DFT results

compound  space group  system  method  remark  result  experimental value
Ga4InAs2Sb3  Imm2  -  SevenNet-0+D3(BJ) (machine-learned potential)  -  lowest optical phonon frequency at Γ (imaginary shown as negative) 35.59 1/cm  -
Ti4CdSb  P-6m2  -  SevenNet-l3i5 (machine-learned potential)  -  lowest optical phonon frequency at Γ (imaginary shown as negative) 32.08 1/cm  -
Pb2ZrSnO6  P4mm  -  PBEsol  -  lowest optical phonon frequency at Γ (imaginary shown as negative) -63.95 1/cm; mean high-frequency relative permittivity 6.089; orientationally averaged refractive index in the long-wavelength limit 2.468; optical anisotropy Δn (ne − no) -0.067  -
Y2Ti2Rh3  R-3m  -  MACE-MPA-0 (machine-learned potential)  -  lowest optical phonon frequency at Γ (imaginary shown as negative) 84.91 1/cm  -
C15Bi2O15W3  P-1  at 0.5 GPa  rVV10  doubtful: the cell isn't fully relaxed  lowest optical phonon frequency at Γ (imaginary shown as negative) 17.15 1/cm  -
U2Cu4Sb5  I4/mmm  -  PET-OMat-S (machine-learned potential)  -  lowest optical phonon frequency at Γ (imaginary shown as negative) -40.34 1/cm  -
Na2Ge4O9  Pca21  -  PBEsol  -  lowest optical phonon frequency at Γ (imaginary shown as negative) 24.41 1/cm; mean high-frequency relative permittivity 3.355; orientationally averaged refractive index in the long-wavelength limit 1.832  Na2Ge4O9 (P63/m): refractive index = 1.773 (single crystal, along c)
Ba2Zn7Cd  P-4m2  -  PET-OMat-S (machine-learned potential)  doubtful: it relaxed to a cell whose proportions differ from the given one's by over 8%  lowest optical phonon frequency at Γ (imaginary shown as negative) 43.65 1/cm  -
Sn2Ge5S7  R-3m  -  PET-OMAD-S (machine-learned potential)  -  lowest optical phonon frequency at Γ (imaginary shown as negative) -77.51 1/cm  -
C4H12Br4CuN2  C2/c  at 6 GPa  SevenNet-0+D3(BJ) (machine-learned potential)  doubtful: it relaxed to a cell whose proportions differ from the given one's by over 8%  lowest optical phonon frequency at Γ (imaginary shown as negative) 38.16 1/cm  -
Cu4Sn  R-3m  -  r2SCAN  -  lowest optical phonon frequency at Γ (imaginary shown as negative) 51.65 1/cm  -
Al3Y3AgCuIn  P-6  -  PET-MAD-S 1.6 (machine-learned potential)  -  lowest optical phonon frequency at Γ (imaginary shown as negative) 97.42 1/cm  -
YScTl2Se4  P2/m  -  PET-OMAD-S (machine-learned potential)  -  lowest optical phonon frequency at Γ (imaginary shown as negative) 29.13 1/cm  -
C10H8I2N2Pt  C2/c  at 6 GPa  PET-MAD-S 1.6+D3(BJ) (machine-learned potential)  -  lowest optical phonon frequency at Γ (imaginary shown as negative) 46.36 1/cm  -
Nb3SnC  Cmcm  -  PET-MAD-S 1.6 (machine-learned potential)  -  lowest optical phonon frequency at Γ (imaginary shown as negative) 100.1 1/cm  -
K2NaBi  P63/mmc  -  BEEF-vdW  -  lowest optical phonon frequency at Γ (imaginary shown as negative) 36.16 1/cm  -
C32H34N2O2S2  P-1  under 1.5 GPa  rVV10  doubtful: the cell isn't fully relaxed  lowest optical phonon frequency at Γ (imaginary shown as negative) 42.94 1/cm  -
Ti4W5  I4/mmm  -  EAM (force field)  -  lowest optical phonon frequency at Γ (imaginary shown as negative) 77.77 1/cm  -
C7H7N5O2S  P-1  under 3 GPa  rVV10  -  lowest optical phonon frequency at Γ (imaginary shown as negative) 57.04 1/cm  -
DyZnAl  P-62m  -  SevenNet-l3i5 (machine-learned potential)  -  lowest optical phonon frequency at Γ (imaginary shown as negative) 66.73 1/cm  -
CO2  R-3c  under 3 GPa  HSE06+D3  -  lowest optical phonon frequency at Γ (imaginary shown as negative) 52.44 1/cm  -
Ga5N2Sb3  R3m  -  PET-OMat-S (machine-learned potential)  -  lowest optical phonon frequency at Γ (imaginary shown as negative) 32.19 1/cm  -
Co5Cu  P2/m  -  PET-OMat-S (machine-learned potential)  -  lowest optical phonon frequency at Γ (imaginary shown as negative) 105.9 1/cm  -
GeSi5  P-3m1  uniaxial ε_[0001] = +2%, ε⊥ = 0  GFN1-xTB (tight binding)  -  lowest optical phonon frequency at Γ (imaginary shown as negative) 49.52 1/cm  -